crystal; system; functional; remark; net growth per cycle (GPC) of Ni at 300 °C [atoms/nm²]; net growth per cycle (GPC) of Ni at 400 °C [atoms/nm²]
Ni thermal ALD on the Ni(111) surface with alternating Ni(dmap)2 and N₂H₄ pulses, Ni(dmap)2 first; doses: 10 Pa for 2 s then 100 Pa for 10 s, with 5 s purges, dmap: 1-dimethylamino-2-propoxide; a mean-field microkinetic model on r²SCAN+rVV10//rev-vdW-DF2 (worse than guessing on published processes); "this model missed its lab check; the model has no sink for the precursor's carbon, so any that stays limits growth; saturation is unsure, as dense layers rebuild the surface; self-limited growth"; 3.1; 3.3